| crystal | case | theory | remark | ZPE(product) − ZPE(separated reactants) [eV] |
|---|---|---|---|---|
| Si0.5Ge0.5(100) 2×1 with a single Cl bonded to each dimer atom | etch step (*GeCl)(*Si)2SiCl + H(g) → Si-H-Si, with the radical bridging the two atoms whose bond has parted (H• breaking the Si-Si back bond), at a site where one Si atom starts bonded to Cl at 2.05, Si at 2.35, Si at 2.36, Ge at 2.47 Å, 1.22 nm² cell | r2SCAN+rVV10 | its electronic state is in doubt; one random arrangement of the alloy | 0.17 |